In₄SbP₃ [P4̄3m]; MACE-MPA-0+D3(BJ) (machine-learned potential); E_form -0.11 eV per atom
MgZr [R-3m], (11-20) surface, 6.1 Å film; optB88-vdW; WF 3.57 eV
Ge₅Si₇ [Cm], V_Ge (q = 0) (site 2 of 5), 24-atom cell, Ge-rich; SevenNet-0 (machine-learned potential); energy of formation 2.08 eV
BN [P6̄m2], free-standing 2D crystal, 2 layers; rev-vdW-DF2 (remark: doubtful); valence band maximum below the vacuum level 6.04 eV
(010)-oriented TaNbP₂ surface [Cm], 8.3 Å film; hybrid DFT (HSE06); WF 4.78 eV
CrTe, (101̄0) surface slab, about 10 Å thick, with S for the outermost Te; hybrid DFT (HSE06); highest spin moment of any atom 3.959 μB
CdHfCl₆ [R3], free-standing 2D crystal, 1 layer; MACE-MPA-0+D3(BJ) (machine-learned potential); E_form -1.73 eV per atom
Sn₃Si₃N₈ [P6̄], S_N (next to 3 Si), 1 in 16; DFT (PBEsol); substitution energy E_sub 3.04 eV
MgSc₇ [P6̄m2], V_Sc (q = 0) (site 3 of 3), 24-atom cell; DFT-LDA; N(E) within ~0.4 eV of EF 1.694 states/eV per atom
Ni₃Ru₅Ge₂Si₂ [Pm]; DFT (PBE); N(E) within ~0.4 eV of EF 0.794 states/eV per atom
AlInGaPSb₂ [C222₁]; DFT-LDA; E_form -0.20 eV per atom
molybdite (MoO₃), free-standing 2D crystal, 1 layer; DFT-LDA; valence band maximum below the vacuum level 8.74 eV; vs observed: MoO3 (Pnma): ionisation energy = 9.5 eV